We ran r2SCAN+rVV10 on a top Sc atom (originally bonded to 6 F) carrying 1 CH3 (the surface has 1 F fewer) on sixfold-coordinated site on ScF3(100) (simulation cell with a 1.62 nm² cross-section parallel to the surface) and found that its Bader charge of the Sc atom is 2.16 e, its total Bader charge of the ligands is -0.56 e, its outward displacement of the Sc atom is 0.06 Å, its length of the Sc atom's shortest bond to the surface is 2.07 Å and its number of the Sc atom's remaining bonds to the surface is 5.